Calculated properties

[r²SCAN] amorphous mixed oxide of indium, gallium and zinc in the atomic proportions 1:3:2, 12 non-hydroxyl O atoms (those within 4 Å of the defect) at interstitial H (charge +1; as a hydroxyl; nearest metals Ga at 2.4 Å, Zn at 2.5 Å, Ga at 2.9 Å, In at 3.0 Å and In at 3.0 Å) (remark: not checked against measurements; a learned potential made the glass; without the cell's charged background, about 0.2 eV higher per unit of positive charge): mean initial-state O 1s core-level shift (CLS) in binding energy vs. the same atoms without the defect = 0.21 eV
[harmonic transition-state theory on r²SCAN+rVV10//rev-vdW-DF2] dissociation step *CH3OH → *CH3 + *OH on the (110) facet of W (remark: the same calculation in rev-vdW-DF2 missed its lab check on barriers; a structure isn't fully relaxed): 200 °C forward rate constant, log10(k/s⁻¹) = 4.2, 300 °C forward rate constant, log10(k/s⁻¹) = 5.9, 400 °C forward rate constant, log10(k/s⁻¹) = 7.0, log10(k_rev/s⁻¹) at 300 °C, per site at unit coverages = -12.9, base-10 logarithm of the reactive sticking coefficient at 300 °C = -1.5